At the B2GP-PLYP-D3(BJ)//ωB97X-D3(BJ) level, the gas-phase dissociative electron attachment e⁻ + Htfac → tfac + H⁻ (parent molecule: trifluoroacetylacetone (enol), tfac: the neutral radical of the trifluoroacetylacetonato ligand) (remark: not checked against measurements) shows a thermochemical onset at 0 K of 3.59 eV.